Computed values

crystal & symmetry & functional & average volume per atom [Å³ per atom] \\
\hline
TaNb2CN2 & Immm & PET-MAD-S 1.6 (machine-learned potential) & 11 \\
Si$_{2}$CGe & R3m, rhombohedral & DFT (PBEsol) & 15 \\